Crystal; Space group; Method; ΔEf [eV per atom]; observed
θ-TaN; P-6m2; SevenNet-l3i5 (machine-learned potential); -1.18; TaN (phase not stated): formation enthalpy = -252.3 kJ/mol, or -1.307 eV/atom (298 K)